DFT results

In<sub>3</sub>Au<sub>3</sub>Ba [Pmmn], (1 2 1)-oriented surface / r²SCAN+rVV10 / work function φ: 3.72 eV